Relaxed structures from a DFT study of interstitial C near the interface of Al2O3 on 4H-SiC(0001)

They can include metastable forms and reference structures, such as a clean host or a free molecule. Learned potentials proposed many of the starting structures, and made any amorphous part.

A periodic cell (Al50C76H4O81Si75, charge -2), relaxed in r2SCAN:
286
Lattice="11.0974 0 0 -0.4268 11.0892 0 0.2194 0.2714 24.2736" pbc="T T T"
C 8.162 0.778 0.103
C 10.313 3.062 0.209
C 7.298 3.729 0.197
C 4.265 4.422 0.163
C 6.466 6.638 0.208
C 0.42 8.188 0.194
C 8.661 8.896 0.25
C 5.565 9.612 0.153
C 0.044 0.074 0.268
C 5.159 1.501 0.299
C 3.415 7.504 0.26
C 2.573 10.463 0.252
C 2.197 2.319 0.359
C 1.279 5.22 0.366
C 9.443 5.962 0.413
Si 6.468 0.247 0.784
Si 8.591 2.502 0.775
Si 5.592 3.254 0.828
Si 4.722 6.175 0.752
Si 6.871 8.385 0.771
Si 8.985 10.666 0.836
Si 0.444 1.822 0.869
Si 7.713 5.432 0.887
Si 1.689 7.002 0.852
Si 3.906 9.196 0.883
Si 0.859 9.88 0.86
Si 3.475 1.055 0.962
Si 2.622 4.038 0.989
Si 10.69 4.724 1.038
Si 9.899 7.682 0.976
C 6.454 0.282 2.706
C 8.586 2.507 2.707
C 5.587 3.256 2.733
C 4.719 6.213 2.691
C 6.89 8.425 2.694
C 9.011 10.654 2.736
C 3.459 1.042 2.807
C 0.478 1.788 2.762
C 2.604 4.01 2.833
C 7.716 5.457 2.772
C 1.738 6.954 2.76
C 9.867 7.692 2.828
C 3.876 9.192 2.759
C 0.902 9.911 2.755
C 10.704 4.728 2.867
Si 5.17 7.935 3.349
Si 1.743 0.542 3.406
Si 9.855 1.288 3.381
Si 6.877 2.014 3.351
Si 3.898 2.773 3.422
Si 0.896 3.497 3.449
Si 8.981 4.222 3.418
Si 6.001 4.984 3.377
Si 3.033 5.745 3.406
Si 8.144 7.191 3.394
Si 2.174 8.679 3.402
Si 10.287 9.427 3.406
Si 7.303 10.149 3.363
Si 4.33 10.896 3.402
Si 0.048 6.466 3.451
C 1.748 0.541 5.291
C 9.857 1.29 5.277
C 6.868 2.02 5.254
C 3.888 2.763 5.3
C 0.899 3.498 5.318
C 8.992 4.236 5.299
C 6.003 4.987 5.274
C 3.032 5.73 5.295
C 0.048 6.464 5.322
C 8.143 7.2 5.282
C 5.165 7.938 5.259
C 2.179 8.676 5.294
C 10.288 9.428 5.29
C 7.298 10.151 5.261
C 4.315 10.894 5.287
Si 6.449 0.296 5.907
Si 3.457 1.034 5.924
Si 0.469 1.77 5.929
Si 8.566 2.512 5.914
Si 5.597 3.259 5.911
Si 2.609 3.998 5.932
Si 10.707 4.734 5.933
Si 7.713 5.477 5.915
Si 4.735 6.223 5.926
Si 1.758 6.954 5.945
Si 9.852 7.7 5.922
Si 6.868 8.433 5.915
Si 3.889 9.168 5.927
Si 0.898 9.905 5.935
Si 9.001 10.653 5.914
C 6.443 0.299 7.783
C 3.456 1.035 7.797
C 0.472 1.769 7.799
C 8.561 2.516 7.79
C 5.598 3.265 7.79
C 2.608 3.991 7.808
C 10.707 4.734 7.802
C 7.721 5.484 7.788
C 4.734 6.225 7.814
C 1.759 6.942 7.822
C 9.849 7.7 7.79
C 6.865 8.435 7.799
C 3.888 9.172 7.817
C 0.9 9.892 7.812
C 8.999 10.655 7.79
Si 8.139 0.789 8.437
Si 5.167 1.534 8.427
Si 2.181 2.262 8.448
Si 10.274 2.999 8.418
Si 7.299 3.773 8.442
Si 4.316 4.493 8.44
Si 1.32 5.212 8.449
Si 9.425 5.98 8.439
Si 8.572 8.932 8.448
Si 10.714 11.127 8.443
Si 6.447 6.709 8.454
Si 3.457 7.459 8.487
Si 0.459 8.157 8.454
Si 5.598 9.672 8.465
Si 2.605 10.405 8.471
C 8.13 0.795 10.324
C 5.162 1.551 10.288
C 2.181 2.267 10.35
C 10.261 2.989 10.274
C 7.303 3.794 10.34
C 4.313 4.49 10.329
C 1.316 5.179 10.337
C 9.43 5.985 10.304
C 6.449 6.708 10.331
C 0.453 8.103 10.319
C 8.57 8.943 10.327
C 10.72 11.112 10.307
C 3.446 7.467 10.407
C 5.605 9.686 10.355
C 2.602 10.416 10.35
Si 0.454 1.752 10.911
Si 8.557 2.52 10.88
Si 5.609 3.266 10.925
Si 2.61 3.982 10.938
Si 10.67 4.711 10.93
Si 9.011 10.667 10.937
Si 6.424 0.335 10.99
Si 3.458 1.051 10.984
Si 7.759 5.529 11.024
Si 4.751 6.223 10.959
Si 1.729 6.888 10.964
Si 9.834 7.702 10.972
Si 6.862 8.433 10.997
Si 3.898 9.23 11.024
Si 0.888 9.825 10.976
H 0.373 1.875 12.363
H 4.74 6.167 12.448
O 8.441 2.52 12.535
O 10.539 4.632 12.512
O 6.298 0.531 12.636
O 3.754 1.292 12.61
O 5.629 3.242 12.593
O 2.772 3.984 12.615
O 1.729 6.63 12.625
O 9.675 7.795 12.623
O 6.883 8.268 12.59
O 4.023 9.477 12.615
O 9.055 10.78 12.567
O 7.936 5.669 12.655
C 0.836 9.616 12.739
O 1.269 11.024 12.87
Al 4.044 2.892 13.546
Al 4.292 10.974 13.55
Al 9.314 4.038 13.639
Al 8.068 7.388 13.55
Al 6.918 2.263 13.675
Al 9.63 0.973 13.845
Al 1.601 8.08 13.753
Al 10.153 9.366 13.75
Al 2.527 5.319 13.913
O 10.325 2.59 14.155
O 8.017 1.026 14.633
O 5.145 1.873 14.617
O 7.713 3.714 14.59
O 8.622 8.892 14.615
O 10.427 11.036 14.62
Al 1.205 11.228 14.616
O 3.933 4.354 14.718
O 2.783 6.978 14.729
O 2.903 10.468 14.775
O 2.04 1.836 14.946
O 0.235 8.195 14.943
O 1.226 4.588 14.974
Al 0.663 2.856 15.111
O 9.736 5.186 15.052
O 7.599 6.779 15.241
O 5.279 10.467 15.203
Al 7.918 5.087 15.71
Al 6.783 11.176 15.822
Al 0.106 5.569 15.957
Al 3.891 9.625 16.044
Al 4.78 1.262 16.232
Al 8.141 8.34 16.221
Al 4.444 4.334 16.4
Al 2.935 7.128 16.478
O 0.655 10.549 16.567
O 10.916 2.334 16.656
O 6.223 4.36 16.744
Al 0.405 8.539 16.696
O 4.593 7.965 16.769
O 2.371 8.837 16.81
O 6.431 1.36 16.905
O 1.126 6.76 16.901
O 7.435 9.998 16.949
O 4.083 2.702 17.094
O 9.687 8.343 17.192
O 3.642 11.026 17.214
O 8.82 5.025 17.325
O 3.326 5.498 17.258
Al 0.247 0.808 17.413
O 0.254 4.67 17.583
Al 6.84 2.931 17.664
Al 9.994 3.528 17.735
O 7.29 7.423 17.726
Al 1.979 10.42 17.8
O 8.506 2.566 18.059
Al 5.633 7.751 18.188
O 1.841 1.07 18.284
Al 1.777 5.303 18.262
Al 8.66 6.464 18.343
Al 3.234 2.132 18.521
O 9.701 11.201 18.535
O 0.571 8.993 18.605
Al 7.11 10.279 18.704
O 5.534 9.444 18.888
Al 9.894 9.037 18.985
O 2.321 3.58 19.107
O 10.548 2.677 19.29
O 6.17 3.442 19.347
Al 9.161 1.44 19.372
O 9.824 7.21 19.446
O 2.642 9.985 19.369
O 4.549 1.218 19.498
O 5.36 6.434 19.5
O 7.358 0.779 19.569
O 8.19 9.279 19.63
Al 4.271 10.495 19.57
O 1.669 6.434 19.681
O 8.134 5.503 19.77
Al 1.772 8.387 19.821
Al 6.479 5.095 19.92
Al 0.989 2.865 20.049
Al 5.908 2.033 20.436
O 3.378 8.102 20.582
Al 9.425 6.261 20.927
O 1.51 1.377 20.991
Al 4.427 6.869 21.024
O 10.217 9.675 20.951
O 9.607 1.117 21.187
O 0.695 4.168 21.188
Al 1.508 5.796 21.402
Al 8.521 9.169 21.415
O 4.512 10.318 21.369
Al 11.162 0.257 21.456
O 1.369 9.054 21.517
O 4.429 2.566 21.609
O 3.422 5.463 21.594
O 11.014 6.819 21.748
O 8.285 7.379 21.729
O 7.198 2.323 21.785
O 6.442 5.129 21.77
O 5.722 7.86 21.832
O 9.25 4.666 22.015
Al 3.035 9.331 21.987
O 7.264 10.335 21.969
Al 2.979 1.444 22.078
Al 8.251 0.923 22.357
Al 5.731 9.587 22.447
Al 7.652 3.939 22.503
Al -0.006 8.505 22.513
Al 3.931 4.059 22.605
Al 6.872 6.768 22.555
Al 10.853 4.186 22.719
O 2.765 10.962 22.999
O 0.401 0.364 23.116
O 3.527 8.065 23.11
O 9.368 9.147 23.113
O 2.594 2.805 23.158
O 1.235 5.242 23.213
H 5.351 1.767 23.479
H 9.719 6.279 23.6

A periodic cell (Al50C76H4O81Si75, charge -2), relaxed in r2SCAN:
286
Lattice="11.0974 0 0 -0.4268 11.0892 0 0.2194 0.2714 24.2736" pbc="T T T"
C 8.181 0.782 0.112
C 10.333 3.073 0.221
C 7.319 3.736 0.197
C 4.285 4.426 0.165
C 6.484 6.644 0.212
C 0.44 8.197 0.197
C 5.58 9.613 0.173
C 0.06 0.081 0.283
C 5.179 1.507 0.308
C 3.431 7.509 0.292
C 8.677 8.9 0.262
C 2.59 10.469 0.283
C 2.216 2.327 0.373
C 1.297 5.231 0.371
C 9.468 5.971 0.419
Si 6.488 0.253 0.799
Si 8.612 2.51 0.784
Si 5.615 3.261 0.837
Si 4.742 6.179 0.77
Si 6.893 8.389 0.789
Si 0.464 1.831 0.885
Si 7.738 5.441 0.893
Si 1.706 7.01 0.875
Si 3.925 9.201 0.913
Si 0.877 9.888 0.883
Si 9.006 10.672 0.853
Si 3.497 1.065 0.981
Si 2.643 4.048 0.997
Si 9.921 7.691 0.991
Si 10.715 4.735 1.055
C 6.485 0.293 2.715
C 8.618 2.519 2.714
C 5.62 3.267 2.739
C 4.751 6.221 2.705
C 6.923 8.433 2.709
C 9.043 10.665 2.749
C 3.489 1.057 2.822
C 0.509 1.802 2.776
C 2.635 4.026 2.842
C 7.752 5.47 2.778
C 1.765 6.968 2.779
C 9.902 7.704 2.842
C 3.904 9.203 2.781
C 0.93 9.922 2.775
C 10.739 4.744 2.882
Si 1.774 0.555 3.427
Si 9.888 1.302 3.396
Si 6.912 2.027 3.361
Si 3.932 2.789 3.437
Si 9.019 4.234 3.431
Si 6.041 4.993 3.387
Si 3.062 5.761 3.429
Si 8.185 7.203 3.415
Si 5.203 7.946 3.366
Si 2.202 8.691 3.429
Si 10.319 9.439 3.43
Si 7.336 10.161 3.375
Si 4.362 10.909 3.417
Si 0.93 3.512 3.468
Si 0.082 6.482 3.48
C 1.787 0.558 5.311
C 9.9 1.307 5.288
C 6.915 2.037 5.263
C 3.933 2.781 5.313
C 0.944 3.518 5.336
C 9.045 4.251 5.309
C 6.06 4.998 5.276
C 3.07 5.752 5.319
C 8.201 7.217 5.306
C 5.208 7.951 5.268
C 2.214 8.694 5.319
C 10.331 9.445 5.314
C 7.343 10.169 5.267
C 4.357 10.91 5.294
C 0.092 6.485 5.354
Si 6.493 0.312 5.91
Si 3.501 1.049 5.937
Si 0.511 1.792 5.949
Si 8.615 2.532 5.928
Si 5.647 3.276 5.923
Si 7.772 5.49 5.928
Si 4.789 6.227 5.928
Si 6.914 8.449 5.918
Si 3.929 9.184 5.938
Si 9.045 10.672 5.929
Si 2.656 4.018 5.955
Si 10.757 4.754 5.965
Si 1.796 6.979 5.999
Si 9.912 7.725 5.976
Si 0.937 9.924 5.971
C 6.492 0.316 7.78
C 3.506 1.046 7.807
C 0.518 1.8 7.818
C 8.62 2.542 7.806
C 5.658 3.279 7.802
C 2.666 4.01 7.826
C 10.771 4.765 7.836
C 7.802 5.498 7.797
C 4.813 6.216 7.795
C 6.918 8.456 7.786
C 3.931 9.186 7.819
C 0.942 9.924 7.848
C 9.049 10.682 7.803
C 1.814 6.975 7.891
C 9.931 7.743 7.861
Si 8.185 0.814 8.431
Si 5.218 1.548 8.421
Si 10.331 3.038 8.45
Si 6.525 6.722 8.433
Si 5.64 9.683 8.45
Si 2.237 2.281 8.458
Si 7.359 3.795 8.456
Si 4.375 4.5 8.465
Si 1.392 5.234 8.504
Si 9.502 6.02 8.479
Si 3.554 7.446 8.477
Si 8.614 8.96 8.461
Si 2.639 10.415 8.489
Si -0.336 11.165 8.475
Si 0.546 8.221 8.611
C 11.16 0.126 10.338
C 8.158 0.831 10.311
C 5.217 1.552 10.286
C 2.248 2.255 10.341
C 10.309 3.064 10.321
C 6.586 6.716 10.279
C 3.675 7.408 10.316
C 8.557 9 10.326
C 5.62 9.694 10.324
C 7.364 3.816 10.369
C 4.389 4.475 10.361
C 1.412 5.17 10.371
C 9.527 6.051 10.351
C 2.63 10.406 10.385
C 0.373 8.382 10.529
Si 3.529 1.029 10.945
Si 0.501 1.827 10.909
Si 8.604 2.539 10.888
Si 5.661 3.261 10.922
Si 9.024 10.713 10.905
Si 6.462 0.317 10.953
Si 2.683 3.953 11.036
Si 10.773 4.796 10.972
Si 7.854 5.561 11.017
Si 4.936 6.195 10.977
Si 9.823 7.803 11.027
Si 6.876 8.45 10.96
Si 3.919 9.144 10.969
Si 0.922 10.009 11.146
Si 2.206 6.669 11.209
C 1.242 7.957 11.811
H 0.497 1.833 12.38
O 2.956 5.898 12.415
H 5.248 6.159 12.412
O 6.31 0.434 12.601
O 3.726 1.044 12.624
O 8.45 2.463 12.557
O 5.618 3.153 12.595
O 10.629 4.691 12.558
O 6.841 8.276 12.557
O 4.068 9.289 12.575
O 9.006 10.801 12.556
O 2.685 3.562 12.68
O 8.029 5.685 12.668
O 9.582 7.993 12.672
O 0.688 10.359 12.771
Al 4.387 10.794 13.409
Al 4.023 2.734 13.524
Al 8.007 7.432 13.549
Al 9.329 4.136 13.619
Al 1.712 8.422 13.628
Al 6.881 2.321 13.716
Al 9.894 9.544 13.742
Al 9.481 1.109 13.776
Al 2.591 5.168 13.94
O 10.278 2.654 14.154
O 2.624 9.945 14.516
O 7.901 1.053 14.643
O 5.138 1.866 14.638
O 7.697 3.757 14.574
O 2.542 6.975 14.622
O 8.446 8.974 14.64
Al 0.958 10.937 14.573
O 10.221 11.153 14.623
O 3.953 4.269 14.729
O 0.249 8.794 14.718
O 1.948 1.534 14.842
Al 0.674 2.701 15.047
O 1.255 4.429 15.001
O 9.724 5.224 15.043
O 5.119 10.417 15.11
O 7.575 6.789 15.237
Al 7.931 5.107 15.697
Al 6.646 11.14 15.773
Al 0.111 5.43 15.937
Al 3.721 9.54 15.939
Al 4.686 1.3 16.229
Al 8.041 8.359 16.233
Al 4.39 4.321 16.416
Al 2.702 7.099 16.381
Al 0.273 8.614 16.544
O 0.84 6.869 16.605
O 0.54 10.551 16.561
O 10.92 2.342 16.651
O 4.46 7.916 16.709
O 6.161 4.332 16.779
O 2.243 8.797 16.816
O 6.331 1.316 16.919
O 7.289 9.985 16.929
O 3.42 11.028 16.967
O 3.98 2.7 17.116
O 9.611 8.435 17.143
O 3.166 5.486 17.205
O 8.814 5.012 17.315
Al 0.182 0.81 17.421
O 0.284 4.668 17.622
Al 6.801 2.894 17.667
Al 9.989 3.52 17.742
O 7.217 7.403 17.709
Al 1.876 10.369 17.783
O 8.478 2.554 18.052
Al 5.532 7.724 18.121
O 1.772 1.021 18.318
Al 8.592 6.442 18.336
Al 1.819 5.125 18.38
Al 3.188 2.045 18.544
O 9.624 11.197 18.518
O 0.517 9.025 18.623
Al 7.043 10.264 18.692
O 5.47 9.409 18.865
Al 9.843 9.047 18.952
O 2.314 3.506 19.171
O 10.523 2.661 19.295
O 2.658 9.924 19.292
Al 9.12 1.426 19.379
O 6.132 3.412 19.351
O 9.77 7.209 19.401
O 4.53 1.144 19.465
O 5.296 6.411 19.476
O 7.304 0.768 19.57
O 8.137 9.277 19.615
Al 4.25 10.429 19.634
O 1.663 6.389 19.655
O 8.086 5.491 19.762
Al 1.726 8.398 19.815
Al 6.43 5.075 19.915
Al 0.946 2.819 20.1
Al 5.893 1.992 20.43
O 3.296 8.072 20.643
Al 9.408 6.268 20.904
O 10.169 9.665 20.943
O 1.496 1.348 21.015
Al 4.402 6.861 21.02
O 9.593 1.099 21.188
O 0.683 4.16 21.201
Al 1.506 5.793 21.405
Al 8.488 9.164 21.406
O 4.482 10.28 21.401
O 1.332 9.136 21.512
Al 10.718 11.31 21.475
O 4.415 2.525 21.596
O 3.417 5.44 21.588
O 11.018 6.841 21.706
O 8.269 7.374 21.718
O 7.193 2.313 21.782
O 6.421 5.115 21.768
O 5.704 7.842 21.825
O 9.245 4.68 22.005
Al 2.994 9.317 22.041
O 7.237 10.329 21.974
Al 2.959 1.433 22.111
Al 8.244 0.914 22.373
Al 7.651 3.934 22.499
Al -0.021 8.515 22.516
Al 5.715 9.563 22.478
Al 3.95 4.045 22.607
Al 6.861 6.757 22.555
Al 10.844 4.208 22.737
O 2.764 10.961 23.029
O 0.398 0.365 23.128
O 3.534 8.066 23.143
O 9.36 9.14 23.117
O 2.601 2.815 23.167
O 1.226 5.275 23.214
H 5.368 1.767 23.488
H 9.744 6.294 23.605

A periodic cell (Al50C76H4O81Si75, charge +1, net moment 1 μB), relaxed in r2SCAN:
286
Lattice="11.0974 0 0 -0.4268 11.0892 0 0.2194 0.2714 24.2736" pbc="T T T"
C 8.156 0.753 0.115
C 10.302 3.033 0.194
C 7.292 3.704 0.203
C 4.258 4.395 0.162
C 6.462 6.612 0.215
C 0.414 8.161 0.203
C 5.566 9.583 0.176
C 0.033 0.038 0.286
C 5.15 1.466 0.297
C 3.404 7.464 0.252
C 8.654 8.866 0.251
C 2.562 10.429 0.279
C 2.192 2.291 0.362
C 1.268 5.189 0.363
C 9.434 5.932 0.414
Si 4.714 6.142 0.748
Si 6.462 0.218 0.794
Si 8.583 2.474 0.776
Si 5.582 3.22 0.82
Si 6.867 8.352 0.784
Si 8.974 10.633 0.847
Si 0.434 1.79 0.859
Si 7.705 5.403 0.892
Si 1.679 6.966 0.853
Si 3.899 9.155 0.884
Si 0.847 9.846 0.881
Si 3.467 1.022 0.969
Si 2.614 4.008 0.987
Si 10.679 4.69 1.033
Si 9.889 7.649 0.977
C 6.44 0.237 2.714
C 8.572 2.462 2.709
C 5.572 3.208 2.729
C 4.704 6.17 2.691
C 6.878 8.38 2.707
C 8.993 10.605 2.747
C 3.443 0.997 2.812
C 0.462 1.741 2.757
C 2.59 3.968 2.831
C 7.702 5.414 2.777
C 1.72 6.909 2.763
C 9.851 7.647 2.833
C 3.861 9.142 2.763
C 0.884 9.863 2.771
C 10.689 4.681 2.865
Si 6.862 1.967 3.344
Si 5.157 7.887 3.347
Si 1.726 0.494 3.401
Si 9.84 1.24 3.375
Si 3.881 2.727 3.412
Si 0.882 3.446 3.435
Si 8.966 4.173 3.41
Si 5.983 4.935 3.364
Si 3.014 5.701 3.401
Si 0.03 6.418 3.447
Si 8.131 7.144 3.396
Si 2.157 8.629 3.4
Si 10.269 9.378 3.41
Si 7.287 10.102 3.367
Si 4.314 10.848 3.397
C 1.728 0.478 5.292
C 9.84 1.227 5.279
C 6.847 1.958 5.256
C 3.864 2.704 5.294
C 0.882 3.432 5.308
C 8.973 4.172 5.295
C 5.976 4.924 5.263
C 3.004 5.676 5.3
C 0.022 6.402 5.329
C 8.126 7.14 5.293
C 5.149 7.88 5.265
C 2.157 8.617 5.297
C 10.266 9.366 5.304
C 7.28 10.093 5.273
C 4.294 10.835 5.288
Si 6.426 0.233 5.899
Si 3.435 0.974 5.907
Si 0.452 1.706 5.914
Si 8.548 2.446 5.895
Si 5.57 3.194 5.888
Si 2.586 3.938 5.914
Si 10.692 4.66 5.909
Si 7.685 5.408 5.887
Si 4.712 6.16 5.905
Si 1.726 6.9 5.941
Si 9.832 7.64 5.926
Si 6.852 8.374 5.912
Si 3.867 9.107 5.911
Si 0.877 9.842 5.927
Si 8.982 10.593 5.912
C 6.412 0.218 7.792
C 3.428 0.966 7.794
C 0.457 1.692 7.798
C 8.539 2.433 7.785
C 5.559 3.183 7.774
C 2.583 3.925 7.801
C 10.697 4.641 7.784
C 7.685 5.398 7.769
C 4.706 6.151 7.8
C 1.715 6.886 7.837
C 9.826 7.629 7.825
C 6.852 8.369 7.816
C 3.857 9.098 7.81
C 0.876 9.822 7.821
C 8.979 10.585 7.806
Si 8.106 0.711 8.427
Si 5.135 1.455 8.41
Si 2.162 2.201 8.434
Si 10.255 2.903 8.399
Si 7.256 3.666 8.388
Si 4.288 4.417 8.418
Si 1.302 5.149 8.431
Si 9.412 5.879 8.365
Si 6.416 6.638 8.41
Si 2.581 10.337 8.442
Si 10.698 11.056 8.43
Si 3.424 7.378 8.453
Si 0.423 8.106 8.483
Si 8.559 8.868 8.468
Si 5.56 9.584 8.45
C 9.355 5.55 10.159
C 8.067 0.721 10.328
C 5.122 1.444 10.286
C 10.25 2.806 10.277
C 7.199 3.606 10.307
C 4.284 4.405 10.318
C 1.298 5.128 10.331
C 6.431 6.62 10.313
C 2.593 10.349 10.349
C 10.711 11.029 10.32
C 2.171 2.204 10.355
C 3.405 7.363 10.361
C 0.436 8.115 10.41
C 8.541 8.95 10.374
C 5.55 9.558 10.357
Si 7.637 5.299 10.765
Si 0.464 1.652 10.898
Si 8.514 2.419 10.881
Si 5.526 3.142 10.918
Si 10.724 4.489 10.863
Si 4.712 6.132 10.931
Si 8.966 10.679 10.941
Si 6.364 0.204 10.971
Si 3.456 0.985 10.964
Si 2.589 3.932 10.953
Si 1.693 6.839 10.995
Si 6.851 8.351 10.986
Si 3.842 9.085 10.969
Si 0.914 9.843 10.964
Si 9.866 7.991 11.255
C 9.338 6.329 11.37
O 8.388 5.726 12.293
H 0.472 1.66 12.375
H 4.72 6.112 12.424
O 8.433 2.463 12.546
O 10.705 4.524 12.453
O 6.162 0.222 12.592
O 3.62 1.092 12.639
O 5.559 3.159 12.585
O 2.731 3.988 12.633
O 6.856 8.25 12.6
O 3.708 9.197 12.632
O 0.919 9.721 12.615
O 9.086 10.877 12.577
O 1.798 6.831 12.661
O 9.705 8.29 12.885
Al 4.257 10.789 13.482
Al 3.873 2.843 13.639
Al 9.45 4.209 13.629
Al 9.548 1.213 13.741
Al 2.025 8.552 13.69
Al 6.886 2.521 13.774
Al 8.096 7.999 13.75
Al 10.221 9.721 13.845
Al 2.549 5.48 13.921
O 10.318 2.747 14.198
O 11.012 0.286 14.415
O 7.747 4.024 14.433
O 7.95 1.2 14.626
O 2.765 10.231 14.62
O 5.154 2.02 14.659
O 3.918 4.45 14.722
O 2.874 7.171 14.729
O 2.171 1.873 14.794
O 0.481 8.938 14.846
O 8.591 9.377 14.791
Al 1.201 11.219 14.912
Al 0.747 2.906 15.05
O 1.264 4.65 14.969
O 9.811 5.403 14.955
O 5.214 10.49 15.146
O 7.738 7.062 15.227
Al 8.034 5.329 15.646
Al 7.155 0.178 15.782
Al 0.145 5.604 15.987
Al 3.878 9.69 16.1
Al 4.793 1.477 16.283
Al 4.464 4.485 16.4
Al 8.152 8.593 16.363
Al 2.856 7.248 16.492
O 11.034 2.479 16.627
O 0.986 6.997 16.629
O 0.66 10.853 16.64
O 6.269 4.48 16.721
Al 0.412 8.726 16.666
O 4.561 8.066 16.835
O 6.449 1.486 16.901
O 2.352 8.98 16.878
O 7.349 10.151 16.995
O 3.518 11.21 17.032
O 4.095 2.873 17.153
O 8.954 5.185 17.236
O 9.731 8.586 17.178
O 3.269 5.617 17.262
Al 0.281 1.081 17.646
O 0.374 4.796 17.642
Al 6.886 3.058 17.685
Al 10.09 3.646 17.741
O 7.305 7.53 17.724
Al 1.97 10.559 17.877
O 8.571 2.739 18.106
Al 5.631 7.833 18.241
O 1.913 1.218 18.426
Al 1.914 5.236 18.428
Al 8.661 6.543 18.352
Al 3.356 2.219 18.614
O 0.6 9.137 18.611
O 9.704 11.278 18.569
Al 7.098 10.388 18.758
O 5.537 9.532 18.93
Al 9.918 9.169 19.015
O 10.715 2.614 19.171
O 2.43 3.644 19.228
O 6.17 3.513 19.345
Al 9.176 1.523 19.403
O 9.829 7.301 19.421
O 2.677 10.094 19.395
O 4.648 1.226 19.475
O 5.371 6.503 19.525
O 7.395 0.897 19.571
O 8.186 9.353 19.621
O 8.154 5.527 19.717
O 1.7 6.496 19.691
Al 4.301 10.508 19.717
Al 1.793 8.463 19.825
Al 6.488 5.163 19.944
Al 1.069 2.856 20.101
Al 5.956 2.089 20.445
O 3.42 8.194 20.561
Al 9.437 6.305 20.909
O 10.207 9.734 20.937
O 1.523 1.384 21.056
Al 4.411 6.928 21.079
O 9.634 1.225 21.201
O 0.666 4.197 21.155
Al 1.492 5.831 21.428
Al 8.519 9.194 21.411
Al 11.156 0.294 21.481
O 1.367 9.061 21.516
O 4.514 10.369 21.473
O 4.423 2.576 21.59
O 3.412 5.492 21.595
O 11.009 6.845 21.737
O 8.265 7.401 21.681
O 7.209 2.359 21.795
O 6.458 5.165 21.77
O 5.728 7.904 21.864
O 9.243 4.694 21.993
Al 3.022 9.338 22.042
O 7.277 10.382 21.958
Al 3.006 1.435 22.121
Al 8.268 0.962 22.376
Al 7.656 3.97 22.517
Al -0.006 8.52 22.536
Al 5.766 9.618 22.489
Al 3.919 4.07 22.602
Al 6.881 6.796 22.564
Al 10.832 4.184 22.708
O 2.721 10.946 23.03
O 0.352 0.268 23.136
O 3.488 7.999 23.091
O 9.354 9.112 23.108
O 2.595 2.804 23.164
O 1.217 5.23 23.205
H 5.348 1.726 23.476
H 9.704 6.255 23.6
